| Compound | Case | Functional | Remark | C 1s core-level binding energy (CLBE, from the surface's pre-adsorption vacuum level, aligned to one measured peak) [eV] |
|---|---|---|---|---|
| amorphous SiO2 with 4.1 OH per nm² | C atom (in a molecule with no bond to the surface; bonded to O and Ru; C-O 1.17 Å, C-Ru 1.86 Å) of intact adsorbed tricarbonyl(1,3-cyclohexadiene)ruthenium, coverage 0.69 per nm² | r2SCAN ΔSCF on r2SCAN+rVV10 geometries | its lab check passed, but had no case like this; one small patch, and a learned potential made the glass; the surface is metastable, as it has a lower form | 292.80 |